Computed values

At the LDA level, Hf3TaCN3 (space group Immm, orthorhombic) (remark: doubtful: it includes the strain energy of another functional's geometry) shows a formation energy per atom of -1.75 eV/atom.
At the r2SCAN level, Sc4Ga3N7 (space group Immm) shows a calculated density of 5.465 g/cm^3, a mean NN distance of 2.149 Å, a cell parameter a of 3.098 Å, a b-axis length of 4.464 Å, a unit cell dimension c of 21.40 Å and a mean distance between the gallium site and the 6 closest atoms of 2.167 Å.